First-principles data

We ran rev-vdW-DF2 on Ni₅Fe₂W (I4/mmm, tetragonal) and found that its density of states within about 0.2 eV of the Fermi level is 0.963 states/eV per atom, its spin polarisation near the Fermi level is -67.25 % and its largest spin moment on one atom is 2.098 μB.